Calculated properties

At the r²SCAN level, a neutral germanium-site vacancy (V_Ge) in a sheet of CuGeO3 (calculated in a cell of 30 atoms) (remark: not the ground state; doubtful) shows an IP of 6.97 eV.
At the PET-MAD-S 1.6+D3(BJ) (machine-learned potential) level, ZnBeTe2 in Pmc21 shows an enthalpy of formation of -0.50 eV per atom.
At the LDA level, a gallium dopant on a zinc site (Ga_Zn) in Zn2Ni3Ba in P6/mmm (25% Ga doping) shows an average DOS within approximately ±0.4 eV of the Fermi level of 0.503 states/eV per atom.
At the PBEsol level, a tin dopant on a silicon site (Sn_Si) (next to 2 Ge and 2 Si) in Ge3Si5 in P-4m2 (1 in every 20 substituted) shows a substitutional energy of 0.40 eV.
At the PET-OMat-S (machine-learned potential) level, the (110) face of IrAgCs2Cl6 in Fm-3m (film 10.7 angstroms in thickness) shows a surface energy σ of 0.18 J m⁻².
According to r²SCAN, a phosphorus dopant on a selenium site (P_Se) (site 1 of 2) in Hg3Tl2Se4 in C2/c (1 in every 16 substituted) has an a-axis length of 12.22 Å, a unit-cell parameter b of 6.994 Å, a c lattice constant of 13.46 Å, an average nearest-neighbor distance at the 2-coordinate dopant site of 2.444 Å and a relative variation of the volume per atom of -1.626 %.
According to r²SCAN, Cu2GeTe3 in Cm has a θD from elastic constants of 227.5 K.
At the r²SCAN level, the (010) face of Pt2YLa in Amm2 (film 5.7 angstroms in thickness) shows an avg. NN distance rNN of 2.842 Å, a film thickness (nucleus to nucleus) of 3.763 Å and a shortest interatomic distance of 2.751 Å.
According to r²SCAN, a hafnium dopant on a zirconium site (Hf_Zr) (site 2 of 2) in WTa2Zr2C5 in Cm (1 in every 6 substituted) has a substitutional energy of -0.12 eV.
According to PBEsol, a neutral Li vacancy (9-fold site) in hexagonal Li3Sb in P63/mmc (under +2.4% of biaxial strain in the (0001) plane, 24-atom cell) has an average nearest-neighbor outward relaxation at the defect site of -0.090 Å and a maximum host-atom displacement of 0.146 Å.
At the r²SCAN level, Rh12Zr3Sc in P4/mmm shows an a-axis length of 3.924 Å and a c lattice constant of 15.68 Å.
At the HSE06 level, AlGeO3 in P-31m shows a cell volume per atom of 11.6 Å^3/atom.
According to sX-LDA, the (10-10) face of Mg2SeTe in R-3m (film 10.4 angstroms in thickness) has a computed direct gap Eg,dir of 0.605 eV.
According to PBEsol, ZnNiCaSr in R3m has a cell volume per atom of 27.9 Å^3/atom.
At the HSE06 level, a lanthanum dopant on a molybdenum site (La_Mo) in Mo3Mg2O8 in P63mc (1 in every 6 substituted) (remark: doubtful: the cells may differ in a second way, such as a distortion that only some of them made, so their differences needn't come from the stated change) shows a computed largest spacing between adjacent energy levels near the Fermi level of 1.116 eV and a computed energy of the lowest unoccupied state relative to the highest occupied state of 0.000 eV.
According to PET-OMat-S (machine-learned potential), GaInPd4Sr2 in C2/c has a speed of sound (shear waves, polycrystal) of 1.757 km s⁻¹ and a θD from elastic constants of 203.9 K.
At the HSE06 level, Hf substituting for Sn in chalcopyrite ZnSnP2 in I-42d (1 in 8) (remark: doubtful: it includes the strain energy of another functional's geometry) shows a substitutional energy of -0.91 eV.
According to PET-OMAD-S (machine-learned potential), Cu4Ca2SiGe in P-3m1 has a cell volume per atom of 17.7 Å^3/atom.
According to PBEsol, a neutral Mn vacancy (next to 10 Mn and 2 Si) in Mn8Si in I4/mmm (27-atom cell) (remark: doubtful) has an average DOS within approximately ±0.4 eV of the Fermi level of 1.260 states/eV per atom, a degree of spin polarisation around EF of 3.32 %, a net spin magnetic moment per cell of 0.994 Bohr magnetons and a highest spin magnetic moment among all atomic sites of 1.091 Bohr magnetons.
At the HISS level, a neutral silicon-site vacancy (V_Si) in CuBa2GeSi2 in Fmmm (calculated in a cell of 24 atoms) shows an average DOS within approximately ±0.4 eV of the Fermi level of 0.306 states/eV per atom.
According to r2SCAN+SOC, a cadmium dopant on a gold site (Cd_Au) in Ga4AuSr2Ge3 in P-4m2 (1 in every 4 substituted) (remark: doubtful: it includes the strain energy of another functional's geometry) has a substitutional energy of 0.86 eV.
At the HSE06 level, a lanthanum dopant on a strontium site (La_Sr) (10-fold site) in AlSr3O4F in I4/mcm (1 in every 12 substituted) (remark: doubtful: it includes the strain energy of another functional's geometry) shows a substitutional energy of 2.07 eV.
At the r²SCAN level, the (001) surface of Al2VO5 in Cmcm (4.8 Å film) shows an E_vac − E_CBM of 3.84 eV.
According to WC, a neutral oxygen-site vacancy (V_O) (site 7 of 8) in Fe2MgP2O8 in P1 (calculated in a cell of 26 atoms) has a net spin magnetic moment per cell of 16 Bohr magnetons and a highest spin magnetic moment among all atomic sites of 3.550 Bohr magnetons.